First-principles data

OsRbF₆ in R3̄, no. 148 by DFT-r2SCAN → Os–F nearest-neighbor distance 1.89 Å, Rb–F nearest-neighbor distance 2.95 Å
IrCaO₃ in P6₃22, no. 182 by DFT-r2SCAN → Ir–O nearest-neighbor distance 2.02 Å, Ca–O nearest-neighbor distance 2.37 Å
C₅H₅CdCl₃N₄ in P2₁/c, no. 14 by r2SCAN+rVV10 → N–H nearest-neighbor distance 1.03 Å, C–H nearest-neighbor distance 1.08 Å, C–N nearest-neighbor distance 1.31 Å, H–Cl nearest-neighbor distance 2.15 Å, Cd–Cl nearest-neighbor distance 2.60 Å
Al₅PtY in P4/mmm, no. 123 by DFT-r2SCAN → Pt–Al nearest-neighbor distance 2.56 Å, nearest-neighbour spacing d(Al–Al) 2.76 Å, Y–Al nearest-neighbor distance 2.98 Å
Rh₄Ni₃ in Immm, no. 71 by DFT-r2SCAN → nearest-neighbour spacing d(Ni–Ni) 2.56 Å, Ni–Rh nearest-neighbor distance 2.58 Å, nearest-neighbour spacing d(Rh–Rh) 2.62 Å
Pb₂Cs₃Cl₇ in I4/mmm, no. 139 by r2SCAN+rVV10 → Pb–Cl nearest-neighbor distance 2.81 Å, Cs–Cl nearest-neighbor distance 3.37 Å
SnYbI₄ in P2/m, no. 10 by r2SCAN+rVV10 → Yb–I nearest-neighbor distance 3.11 Å, Sn–I nearest-neighbor distance 3.18 Å
Pr2Cu2O2TeSe in P4mm by DFT-r2SCAN → Pr–O nearest-neighbor distance 2.37 Å, Cu–Se nearest-neighbor distance 2.50 Å, Cu–Te nearest-neighbor distance 2.66 Å
C₁₃H₁₀Cl₂N₂PdS in P1̄, no. 2 by r2SCAN+rVV10 → Pd–C nearest-neighbor distance 1.98 Å, Pd–Cl nearest-neighbor distance 2.31 Å
CsNa3TiO4 in P-1 by DFT-r2SCAN → Ti–O nearest-neighbor distance 1.83 Å, Na–O nearest-neighbor distance 2.25 Å, Cs–O nearest-neighbor distance 2.98 Å
PdMnCuO₄ in Imma, no. 74 by r2SCAN+U → Mn–O nearest-neighbor distance 1.96 Å, Cu–O nearest-neighbor distance 1.99 Å, Pd–O nearest-neighbor distance 2.02 Å
C₈H₁₁Cl₂O₂PPd in P1̄, no. 2 by r2SCAN+rVV10 → H–C nearest-neighbor distance 1.08 Å, nearest-neighbour spacing d(C–C) 1.39 Å, C–O nearest-neighbor distance 1.45 Å, P–O nearest-neighbor distance 1.59 Å, Pd–P nearest-neighbor distance 2.19 Å, Pd–Cl nearest-neighbor distance 2.29 Å
GaPtCe₂ in Amm2, no. 38 by DFT-r2SCAN → Pt–Ga nearest-neighbor distance 2.73 Å, Ce–Pt nearest-neighbor distance 3.08 Å
In₂Mg₆Ca in P4/mmm, no. 123 by DFT-r2SCAN → nearest-neighbour spacing d(In–In) 2.80 Å, Mg–In nearest-neighbor distance 2.91 Å, nearest-neighbour spacing d(Mg–Mg) 3.18 Å, Ca–In nearest-neighbor distance 3.50 Å
La₂(C₄O₄)(SO₄)₂·4H₂O in P2₁/c, no. 14 by r2SCAN+rVV10 → H–O nearest-neighbor distance 0.97 Å, C–O nearest-neighbor distance 1.25 Å, S–O nearest-neighbor distance 1.46 Å, La–O nearest-neighbor distance 2.43 Å
AlTlCl₄ in Pnma, no. 62 by r2SCAN+rVV10 → Al–Cl nearest-neighbor distance 2.14 Å, Tl–Cl nearest-neighbor distance 3.27 Å
Sn₂Rh₃La in P6/mmm, no. 191 by DFT-r2SCAN → Rh–Sn nearest-neighbor distance 2.64 Å, La–Sn nearest-neighbor distance 3.38 Å
Pd₈Ca in I4/mmm, no. 139 by DFT-r2SCAN → nearest-neighbour spacing d(Pd–Pd) 2.74 Å, Ca–Pd nearest-neighbor distance 2.85 Å
Al₂Au₂Ba₃ in Immm, no. 71 by DFT-r2SCAN → Au–Al nearest-neighbor distance 2.59 Å, Ba–Au nearest-neighbor distance 3.37 Å
Ga₂RuY₆ in P6̄2m, no. 189 by DFT-r2SCAN → Y–Ru nearest-neighbor distance 2.92 Å, Y–Ga nearest-neighbor distance 2.99 Å
ZrPbAg₂Cl₈ in P1̄, no. 2 by r2SCAN+rVV10 → Zr–Cl nearest-neighbor distance 2.45 Å, Ag–Cl nearest-neighbor distance 2.51 Å, Pb–Cl nearest-neighbor distance 2.82 Å
MnLaN₂ in P1, no. 1 by DFT-r2SCAN → Mn–N nearest-neighbor distance 1.77 Å, La–N nearest-neighbor distance 2.45 Å
NbNi12Sb3 in P4/mmm by DFT-r2SCAN → Nb–Ni nearest-neighbor distance 2.55 Å, nearest-neighbour spacing d(Ni–Ni) 2.55 Å, Ni–Sb nearest-neighbor distance 2.60 Å
SnNi₂Ti₂Sb in I4̄2d, no. 122 by DFT-r2SCAN → Ni–Sb nearest-neighbor distance 2.54 Å, Ti–Ni nearest-neighbor distance 2.56 Å, Ni–Sn nearest-neighbor distance 2.57 Å
Mg(HF)2(AsF6)2 in P-1 by r2SCAN+rVV10 → H–F nearest-neighbor distance 0.96 Å, As–F nearest-neighbor distance 1.69 Å, Mg–F nearest-neighbor distance 1.98 Å
Al₂Pt₂Sr₃ in Pbcm, no. 57 by DFT-r2SCAN → Pt–Al nearest-neighbor distance 2.57 Å, Sr–Pt nearest-neighbor distance 3.10 Å, Sr–Al nearest-neighbor distance 3.12 Å
CaNi2In2 in C2/m by DFT-r2SCAN → nearest-neighbour spacing d(Ni–Ni) 2.39 Å, Ni–In nearest-neighbor distance 2.62 Å, Ca–Ni nearest-neighbor distance 2.91 Å
Ag₈GeTe₆ in Pmn2₁, no. 31 by r2SCAN+rVV10 → Ge–Te nearest-neighbor distance 2.55 Å, Ag–Te nearest-neighbor distance 2.72 Å
TaMnS₄ in P2/m, no. 10 by r2SCAN+rVV10 → Mn–S nearest-neighbor distance 2.41 Å, Ta–S nearest-neighbor distance 2.41 Å
Al₂Te₅ in I4/m, no. 87 by r2SCAN+rVV10 → Al–Te nearest-neighbor distance 2.64 Å, nearest-neighbour spacing d(Te–Te) 3.04 Å
Sr2TiRh4As3 in P-4m2 by DFT-r2SCAN → Rh–As nearest-neighbor distance 2.51 Å, Ti–Rh nearest-neighbor distance 2.53 Å, Sr–As nearest-neighbor distance 3.18 Å
C16H13IN2O in P-1 by r2SCAN+rVV10 → H–O nearest-neighbor distance 1.00 Å, C–H nearest-neighbor distance 1.08 Å, C–N nearest-neighbor distance 1.29 Å, nearest-neighbour spacing d(C–C) 1.38 Å, C–O nearest-neighbor distance 1.40 Å, C–I nearest-neighbor distance 2.11 Å